When the Al Σ11(113) grain boundary co-doped with Au and Ni is calculated with PBE, the γGB is 0.084 J m-2, the interface separation work (W_sep) is 1.61 J m-2 and the expansion normal to the grain boundary is 0.809 angstrom.

When HfO2: monoclinic HfO2 with 1 C, 1 N and 1 H added, and 1 O removed, structure bf05fa is calculated with PBEsol, the energy change from the start is -7.11 eV.

We ran B3LYP-D3(BJ) saddle energies with OrbMol vibrations in Eyring rates on HF + HCOOH (T = 175 °C, p = 3000 Pa) (remark: the pressure is the additive's, beside 1,000 Pa of HF) and found that its fractional contribution of the additive to the nitride etch rate is 0.99, its log₁₀[ER_nitride/(nm/min)] is -1.04 and its log10 of the nitride selectivity is 6.07.

When the Sr–O pair in Al4Ga32N36 is calculated with HSE06 level and multiphonon plus radiative capture, with detailed balance, the T_peak (DLTS) is 329 K.

We ran r²SCAN on Ga-doped Ge (10^20.1 cm⁻³) grown at 650 °C and found that its log₁₀ of the hole density in cm⁻³ is 20.10, its acceptor transition level relative to the VBM is 0.00847 eV, its log10 of the solubility limit in cm⁻³ is 20.78 and its dopant supersaturation is -0.482 eV.

When BaO5PtSm2(110) (space group P4/mbm) is calculated with DFT-r2SCAN, the surface energy σ is 1.5 J m-2.

When EuF6Fe (space group R-3) is calculated with DFT-r2SCAN, the cell volume per atom is 16 Å3/atom.

We ran PBEsol on SiO2: α-quartz with 2 N and 1 O added, structure 508d4a and found that its energy change from the start is -9.54 eV.

When the (001) surface of KCaI3 (space group Cmcm) is calculated with r²SCAN+rVV10, the surface energy σ is 0.3 J m-2.

When NiRh2Te6 (space group P-31m) is calculated with DFT-r2SCAN, the formation energy is -0.4 eV atom⁻¹.

We ran r²SCAN+rVV10 on ordered Ba0.5Sr0.5ZrO3 (space group Fm-3m) and found that its cell volume per atom is 14 Å3/atom.

We ran r²SCAN+rVV10 on CdSb2Te4 (space group R-3m) and found that its net spin moment is 0.0 Bohr magnetons per atom.